First-principles data

HSE06 hybrid DFT predicts that a sheet of GeBiSbTe4 (remark: doubtful) has an ionization potential of 5.39 eV.

MACE-MPA-0 (machine-learned potential) gives ordered In<sub>0.5</sub>Al<sub>1.5</sub>O<sub>3</sub> in R3, no. 146 ((0001) plane strained biaxially by +2%) an energy relative to the unstrained structure of 10.91 meV/atom and an average in-plane stress (σ<sub>xx</sub> + σ<sub>yy</sub>)/2 (tensile > 0) of 8.742 GPa.